formula	space group	system	theory	remark	result
gaseous Mn(SiH3)(CO)5	-	name: pentacarbonyl(silyl)manganese	ωB97M-V//ωB97X-D3(BJ)	-	C 2p contribution to the orbital occupied by the extra electron at the optimized anion geometry 37 %; Mn 3d contribution to the orbital occupied by the extra electron at the optimized anion geometry 27 %; O 2p contribution to the orbital occupied by the extra electron at the optimized anion geometry 21 %; C 2s contribution to the orbital occupied by the extra electron at the optimized anion geometry 8 %; residual weight of the relaxed anion's extra-electron orbital after projecting out the occupied free-atom shells 5 %; r$_{rms}$ (added-electron orbital, anion at its optimized geometry) 1.9 angstrom
wurtzite CdS (P6₃mc) with an Al-for-Cd substitution of 6.25%, 1.2×10²¹ per cm³	-	neutral dopant repeated periodically, cell clamped at the dopant-free r2SCAN+rVV10 lattice, SO coupling ignored	HSE06 on r2SCAN geometries	not checked against measurements; the Fermi level is uncertain	penetration of the Fermi level into the conduction band 1.389 eV
a-InGaZnO$_{4}$ (low density, 5.24 g/cc)	-	In atom (bonded to 5 O; to 6 O without the defect; 2.57 Å from the defect) at an O vacancy (charge +2; the missing O was bonded to 1 In and 2 Ga; nearest metals Ga at 2.0 Å, In at 2.6 Å, Zn at 2.8 Å, Ga at 2.8 Å and Ga at 3.2 Å)	r2SCAN	not checked against measurements; a learned potential made the glass; includes a lasting rearrangement of the glass; without the cell's charged background, about 0.2 eV higher per unit of positive charge; with the core hole its sign may differ	initial-state In 1s core-level binding energy shift relative to the In average in the defect-free film -0.03 eV; initial-state In 1s core-level binding energy shift relative to the same atom in the defect-free structure 0.19 eV
monoclinic hafnium oxide	No. 14	complex formed by a H interstitial and Ta on the Hf site, charge +1, spin 1/2, about C1 symmetry, nucleus: Hf with 7 O at 2.04 to 2.24 Å, 3.41 Å from the atom with the most spin	HSE06	hardly checked against measurements for such a metal; this charge is never the stable one; the isotropic part lacks core polarization	¹⁷⁷Hf A-tensor eigenvalue of smallest magnitude 8.27 MHz; hafnium-177 hyperfine interaction tensor eigenvalue with the middle absolute value 8.69 MHz; ¹⁷⁷Hf HFC principal value A$_{ii}$ (greatest in magnitude) 9.09 MHz